DFT results

We ran HSE06 on ordered Ba₀.₅Ca₀.₅Ag₂S₂ (C2/m) (remark: doubtful: it includes the strain energy of another functional's geometry) and found that its energy of mixing ΔE_mix (reference states: CaAg₂S₂ and BaAg₂S₂, both in space group P3̄m1) is 20.71 meV/atom.